First-principles data

ordered K0.8Na0.2Cl (I4/mmm, no. 139) (pressure: 4 GPa) was studied in SevenNet-0 (machine-learned potential), where its enthalpy relative to the I4/m phase equals 7.690 meV/atom.